First-principles data

Q: What does DFT-HSE06 give for a pair made of an Y dopant on a Zr site and a C dopant on an O site in m-ZrO₂ (charge +2, spin 1/2, on the O site with 3 Zr at a mean 2.09 Å, about C1 symmetry, nucleus: Zr with 7 O at 2.10 to 2.23 Å, 2.93 Å from the atom with the most spin) (remark: the isotropic part lacks core polarization)?
A: The axial ⁹¹Zr hyperfine coupling b (A∥ = a + 2b) is -2.20 MHz.